aqueous [GaF₆]³⁻ ion, octahedral, spin multiplicity 1
functional: B3LYP-D4/C-PCM with no outer waters
d(Ga–F): 1.945 Å